Computed values

Formula  Symmetry  Case  Functional  Remark  Result
tetragonal Mo1 Ta1 (100)  P4/nmm  4.8 Å thick film  EAM (force field)  -  surface energy 2.5 J/m2
hexagonal Hf3 Sb3 Ti2  P6$_3$/mcm  niobium atom occupying a titanium lattice site, 12.5% Nb doping  DFT-HSE06  -  density of states within about 0.4 eV of the Fermi level 0.607 states/eV per atom
monoclinic As3 Ga7 P4  Cm  neutral gallium vacancy (site 6 of 7), periodic cell with 42 atoms  MVS  doubtful: the moment doesn't fit the electron count, so bands are partly filled on this k-mesh  net spin moment of the cell 1.661 μB; largest spin moment on one atom 0.234 μB
monoclinic Rb1 S1 Tl1  C2/m  neutral thallium vacancy, 36-atom supercell, referenced to the pure elements  DFT-r2SCAN  -  defect formation energy 1.4 eV
trigonal Au1 In1 Ni1 Sn1  P3m1  neutral indium-on-nickel antisite defect (next to 2 Au, 3 In and 3 Sn), 36-atom supercell, referenced to the pure elements  DFT-r2SCAN  -  defect formation energy 1.2 eV
trigonal Cu1 Pd1 Sn2  P$\bar{3}$m1  -  N12  -  calculated band gap 0.0 eV
rhombohedral Al2 Bi1 O6 Ti1  R3  neutral titanium vacancy, periodic cell with 40 atoms  r2SCAN+D3(BJ)  -  density of states within about 0.4 eV of the Fermi level 0.000 states/eV per atom; net spin moment of the cell 0.000 μB; largest spin moment on one atom 0.000 μB
monoclinic Cu4 Si4 Yb3  C2/m  -  SG4  -  density of states within about 0.4 eV of the Fermi level 0.491 states/eV per atom
rhombohedral In3 La3 O12 Sc2  R3  -  DFT-HSE06  -  calculated band gap 4.0 eV
TaW2Mo2Si10  I4/mmm  -  DFT-PBEsol  -  energy of formation -0.5 eV/atom
monoclinic Pd1 V5 (110)  C2/m  11.4 Å thick film  rVV10  -  calculated band gap 0.0 eV
monoclinic In5 S6 Tl1  P2$_1$/m  zinc atom occupying an indium lattice site (site 4 of 5), substituted fraction x = 1/20  DFT-PBEsol  -  calculated widest gap near the Fermi level 0.768 eV; calculated gap between filled and empty levels 0.000 eV
rhombohedral Al1 Ga3 P2 Sb2 (11$\bar{2}$0)  R3m  4.1 Å thick film  DFT-r2SCAN  -  surface energy 0.5 J/m2
cubic Cs3 H6 Ir1  Fm$\bar{3}$m  -  DFT-PBEsol  -  volume 18 Å³/atom
monoclinic Al1 N8 Sc7  P2/m  neutral scandium vacancy (site 3 of 5), 32-atom supercell, referenced to the pure elements  BEEF-vdW  doubtful: it includes the strain energy of another functional's geometry  defect formation energy 9.1 eV
IrCo  P-3m1  (10-11) surface, 6.6 Å film  PET-OMat-S (machine-learned potential)  -  surface energy 2.7 J/m2
monoclinic Al4 As5 Ga1 In1 Sb1  Cm  -  DFT-HSE06  -  energy of formation -0.5 eV/atom
tetragonal As2 La2 O2 Pd1 Zn1  P$\bar{4}$m2  selenium atom occupying an arsenic lattice site, substituted fraction x = 1/8  optB88-vdW  -  density of states within about 0.4 eV of the Fermi level 0.331 states/eV per atom
monoclinic Au1 Pd4 Sn1 (010)  C2/m  7.9 Å thick film  PET-OMAD-S (machine-learned potential)  -  surface energy 1.6 J/m2
monoclinic Hf5 N2 Zr2  C2/m  -  DFT-HSE06  doubtful: it includes the strain energy of another functional's geometry  energy of formation -0.8 eV/atom
SnSi4C2Ge3  Imm2  (100) surface, 7.0 Å film  DFT-r2SCAN  -  mean distance to the nearest neighbour 2.030 Å; distance between the film's outermost nuclei 6.087 Å; shortest distance between two atoms 1.776 Å
hexagonal Ca2 Cu1 Mg2 P3  P6$_3$/mmc  neutral calcium-on-magnesium antisite defect, 48-atom supercell, referenced to the pure elements  DFT-HSE06  doubtful: it includes the strain energy of another functional's geometry  defect formation energy 0.3 eV
rhombohedral B1 In1 P2  R3m  sulfur atom occupying a phosphorus lattice site (next to 3 B), 25% S doping  MS-PBEl  -  density of states within about 0.4 eV of the Fermi level 0.213 states/eV per atom
Ga3AlAsSb3  Pmm2  Mg substituting for Ga (next to 4 Sb), 1 in 12  DFT-HSE06  doubtful: it includes the strain energy of another functional's geometry  substitution energy 0.7 eV
hexagonal Ba1 K1 Sb1  P6$_3$/mmc  -  DFT-PBEsol  -  lowest optical phonon at the zone centre (negative if imaginary) 60.48 cm⁻¹
monoclinic C3 Mo5 W1  Cm  neutral tungsten vacancy, 36-atom supercell, referenced to the pure elements  r2SCAN+SOC  doubtful: it includes the strain energy of another functional's geometry  defect formation energy 2.1 eV
tetragonal As1 Cu2 P1 Si2 Zr2  P4mm  -  DFT (LDA)  -  density of states within about 0.4 eV of the Fermi level 0.207 states/eV per atom
cubic B1 Mg2 Pt6  Fm$\bar{3}$m  neutral magnesium vacancy, 36-atom supercell, referenced to the pure elements  AM05  doubtful: it includes the strain energy of another functional's geometry  defect formation energy 3.8 eV
triclinic Ac2 Mn1 O2 Se2  P$\bar{1}$  neutral native oxygen interstitial, 28-atom supercell, referenced to the pure elements  r2SCAN+rVV10  doubtful: it includes the strain energy of another functional's geometry  defect formation energy -1.2 eV
monoclinic Al3 Ga1 N8 Sc4  Cm  neutral hydrogen interstitial defect, 32-atom supercell, referenced to the pure elements  rVV10  doubtful: it includes the strain energy of another functional's geometry  defect formation energy 2.0 eV
TaW3Se6Te2  P3m1  P substituting for Se (site 6 of 6), 1 in 18  r2SCAN+D3(BJ)  -  density of states within about 0.4 eV of the Fermi level 0.305 states/eV per atom
monoclinic Cl1 Pd8 Te7  Cm  short dopant–dopant distance  DFT-PBEsol  -  density of states within about 0.4 eV of the Fermi level 0.515 states/eV per atom